DFT results

TaW₂ in P3̄m1, trigonal, (101̄0) face, thickness t = 3.9 Å | r2SCAN (remark: doubtful: it includes the strain energy of another functional's geometry) | surface energy per unit area: 3.4 J/m^2
In₅GaAs₆ in Cm, monoclinic, (010) face, thickness t = 6.5 Å | r2SCAN | conduction band minimum below the vacuum level: 4.3 eV